Simulation summary

The (0001) face of Hf₅Si₃ in P6₃/mcm (terminated by 2 Hf, with Hf₃Si₃ beneath) was studied in r²SCAN, where its work function equals 3.03 eV.

The (100) face of Mg₂Ir₅GaB₂ in P4/mbm (B-terminated, with Ir beneath) was studied in r²SCAN, where its work function equals 5.14 eV.

The (111) face of Zr₃In in Pm3̄m (Zr₃In-terminated, with Zr₃In beneath) was studied in r²SCAN, where its work function equals 4.11 eV.

Within r²SCAN, the (001) face of Ba₈IrPtAu₂ in P2/m (terminated by 2 Au, with 2 Ba beneath) is found to have a work function of 3.32 eV.

Within r²SCAN, the (010) face of Ba₃Nb₁₆O₂₃ in Cmmm (BaO₅-terminated, with 2 Nb beneath) is found to have a work function of 2.45 eV.

Within r²SCAN, the (0001) face of Zr₃Ru₄In in R3̄m (terminated by half a plane of In, with Ru beneath) is found to have a work function of 4.31 eV.

Within r²SCAN, the (110) face of Tb₂MgGe₂ in P4/mbm (Tb-terminated, with Ge beneath) is found to have a work function of 2.70 eV.

The (110) face of Sc₅Rh₄Si₁₀ in P4/mbm (ScSi₄-terminated, with 2 Rh beneath) was studied in r²SCAN, where its work function equals 4.28 eV.

Within r²SCAN, the (001) face of LaYMn₄Ge₄ in P4/mmm (La-terminated, with Ge beneath) is found to have a work function of 2.47 eV.

The (001) face of La₃SbN₂ in Pmmn (Sb-terminated, with 2 La beneath) was studied in r²SCAN, where its work function equals 2.58 eV.

The (001) surface of Sc5SiTe5 in C2/m (ending in half a plane of Te over Te and Sc) was studied in r2SCAN+rVV10, where its work function equals 4.56 eV.

Within r²SCAN, the (110) face of Heusler Pd₂TiAl in Fm3̄m (Pd₂TiAl-terminated, with Pd₂TiAl beneath) is found to have a work function of 4.27 eV.

The (101̄1) face of Mn₃FeSi₄ in R3 (Mn-terminated, with Si beneath) was studied in r²SCAN, where its work function equals 4.39 eV.

The (310) face of YNi₂B₂ in C2/c (NiB₂-terminated, with Y beneath) was studied in r²SCAN, where its work function equals 3.93 eV.

The (001) face of Zr₃Pd₄Bi₂Sb₂ in I4̄2m (terminated by half a plane of ZrBi₂, with 2 Pd beneath) was studied in r²SCAN, where its work function equals 4.02 eV.

The (112̄1) face of YbMg₂Bi₂ in P3̄m1 (Mg-terminated, with Bi beneath) was studied in r2SCAN+rVV10, where its work function equals 4.13 eV.

The (110) face of Mg₂CrIr₅B₂ in P4/mbm (terminated by 2 Cr, with MgIr₂ beneath) was studied in r²SCAN, where its work function equals 4.01 eV.

Within r²SCAN, the (011) surface of NbW4Mo3 in Pmmm (ending in WMo over WMo and WMo) is found to have a work function of 3.91 eV.

The (001) face of CaRh₂P₂ in I4/mmm (Ca-terminated, with P beneath) was studied in r²SCAN, where its work function equals 2.32 eV.

Within r²SCAN, the (11-21) surface of LaRhIn in P-62m (ending in half a plane of RhIn over 2 Rh) is found to have a work function of 3.57 eV.

The (011) face of AgInTiS₃ in Cmcm (S-terminated, with S and In beneath) was studied in r²SCAN, where its work function equals 5.38 eV.

The (110) face of β-Mn-type Mo₃Co₂N (terminated by 2 Mo, with Co₂N beneath) was studied in r²SCAN, where its work function equals 4.15 eV.

Within r²SCAN, the (101) face of SrCu₂GeSi in I4mm (Cu-terminated, with Ge beneath) is found to have a work function of 4.85 eV.

Within r²SCAN, the (011̄8) face of Hf₃MoC₄ in R3̄m (Hf₃MoC₄-terminated, with Hf₃MoC₄ beneath) is found to have a work function of 3.64 eV.

Within r²SCAN, the (001) face of Y₂Ni₂In in Cmmm (terminated by half a plane of Y, with Ni₂In beneath) is found to have a work function of 3.09 eV.

The (111) face of YCu₄Au in F4̄3m (Au-terminated, with Cu beneath) was studied in r²SCAN, where its work function equals 4.51 eV.

The (001) face of YCoGa in Pnma (Y-terminated, with Ga beneath) was studied in r²SCAN, where its work function equals 2.95 eV.

The (001) face of SrPdPt in Imma (terminated by 2 Pd, with Sr beneath) was studied in r²SCAN, where its work function equals 3.85 eV.

The (100) face of YbNi in Pnma (Yb-terminated, with Ni beneath) was studied in r²SCAN, where its work function equals 2.49 eV.

Within r²SCAN, the (111) face of NaZn13-type LaCu₁₃ (terminated by 3 Cu, with La beneath) is found to have a work function of 3.85 eV.

The (101) face of ThCo₂Sn₂ in P4/nmm (Th-terminated, with CoSn beneath) was studied in r²SCAN, where its work function equals 3.50 eV.

The (110) surface of Ta3W in P4/mmm (ending in half a plane of TaW over 2 Ta) was studied in r²SCAN, where its work function equals 3.97 eV.